Task: estimate the DD-PBE0 result for hydrogen interstitial (H_i) in amorphous Sn-Zn oxide with Sn:Zn = 1:1 (averaged across sites) (remark: a learned potential made the glass; leaves out levels buried in the valence band, so may be too shallow).
Answer: occupied Kohn-Sham level of H relative to the CBM, charge state -1 -2.64 eV